First-principles data

Within rev-vdW-DF2, Ge4SSe3 (Pm) (-0.5% uniaxial strain along [001]) is found to have an electron effective mass m* of 0.24 m_e.
HfSn2SiO8 (Cmm2) (-2.25% uniaxial strain along [010], other dimensions held) was studied in DFT (PBEsol), where its electron effective mass m* equals 0.32 m_e.
AlBNP (P-6m2, hexagonal) was studied in optB86b-vdW, where its electron effective mass m* equals 0.22 m_e.
F6K2Ni (Fm-3m, cubic) was studied in DFT (PBE), where its electron effective mass m* equals 2.85 m_e.